DFT results

* gallium selenide GaSe (Pmn21, orthorhombic), (031) surface plane: r²SCAN+rVV10 surface energy 0.63 J/m²
* FeSc3O6 (R-3): r²SCAN+U density 4.13 g/cm³, energy above competing phases 16 meV/atom
* copper osmium tantalum oxide Cu2OsTaO6 (R-3, rhombohedral): r²SCANh energy of formation -1.55 eV per atom
* Ba5Ti4GeB10O30 (C2/c, monoclinic): r²SCAN+rVV10 density 4.33 g/cm³, energy above competing phases 12 meV/atom, cohesive energy 6.67 eV/atom
* ruthenium tungsten oxide Ru2WO6 (P-421m, tetragonal): DFT-r2SCAN density 8.26 g/cm³, energy above competing phases 44 meV/atom, cohesive energy 5.76 eV/atom, states at Fermi level 0.24 per eV per atom
* barium protactinium vanadium oxide Ba2PaVO6 (Fm-3m, cubic): DFT-HSE06 volume 14.8 Å³ per atom
* Ni-Pd-Cu-Au compound Ni2Pd4CuAu (P4/mmm, tetragonal), (110) surface plane: DFT-r2SCAN surface energy 1.64 J/m²
* NiGeO3 (R-3, rhombohedral): spin-polarised G0W0@HSE06 (with r²SCAN+U's spin-orbit coupling added) splitting of the conduction edge between the spins by G0W0 from HSE06 with spin-orbit coupling 0.00 eV, band gap by G0W0 from HSE06 with spin-orbit coupling 5.59 eV, margin from the conduction edge up to the lowest empty d level by G0W0 from HSE06 with spin-orbit coupling 0.96 eV
* manganese silicide Mn4Si (Pm-3m, cubic): DFT-r2SCAN shear modulus 27 GPa, Young's modulus 70 GPa
* K4NbB3N6 (Im-3m): DFT-HSE06 calculated least direct gap 1.79 eV
* platinum silver carbide PtAgC (C2/m, monoclinic): DFT-r2SCAN energy of formation 0.03 eV per atom
* MgSrAsF (P4/nmm, tetragonal): r²SCAN+rVV10 density 4.17 g/cm³, energy above competing phases 14 meV/atom, cohesive energy 4.24 eV/atom
* CuAg3TeS (P21, monoclinic): HSE06+D3 calculated least direct gap 1.10 eV, calculated band gap with spin-orbit coupling 0.84 eV, density 7.92 g/cm³, energy above competing phases 57 meV/atom
* copper oxide Cu3O4 (P21/c, monoclinic), (10-1) surface plane: DFT-r2SCAN surface energy 0.95 J/m²
* niobium vanadium sulfide NbVS3 (P-3, trigonal): r²SCAN+rVV10 largest atomic moment 1.77 μB, magnetisation 0.00 T, size of the spin polarisation at Fermi level 0.00 %, lead of parallel spins over the best other order -51 meV per magnetic atom
* ZnGaMoO4 (P4322): DFT-r2SCAN energy of formation -1.87 eV per atom
* BaIn2RuO6 (R3): DFT-r2SCAN (remark: the magnetic order is undecided) largest atomic moment 1.20 μB, magnetisation 0.04 T, size of the spin polarisation at Fermi level 26 %, lead of parallel spins over the best other order -15 meV per magnetic atom
* Sc6Rh8Ir8Ge7 (Fm-3m), (331) surface: DFT-r2SCAN surface energy 1.87 J/m²
* scandium manganese phosphide ScMn3P3 (Cmc21, orthorhombic): r²SCAN+rVV10 volume 17.0 Å³ per atom
* Y9Sb7O24 (R3m, rhombohedral): DFT-r2SCAN shear modulus 47 GPa, Young's modulus 119 GPa
* hexagonal-diamond Ge (P63/mmc), (10-10) surface: DFT-r2SCAN surface energy 0.96 J/m² [experiment: Ge (Fd-3m): surface energy 1.06 J/m² ({111} implied)]
* strontium calcium molybdenum oxide SrCaMoO5 (Pna21, orthorhombic): DFT-r2SCAN energy of formation -2.82 eV per atom
* CrAlCoBSe6 (P-31m, trigonal): r²SCAN+rVV10 largest atomic moment 2.60 μB, magnetisation 0.13 T, size of the spin polarisation at Fermi level 62 %, lead of parallel spins over the best other order 15 meV per magnetic atom
* holmium scandium germanide Ho2ScGe2 (P4/mbm, tetragonal): DFT-r2SCAN (remark: 4f moments left out; the magnetic order is undecided) net moment 0.09 μB per atom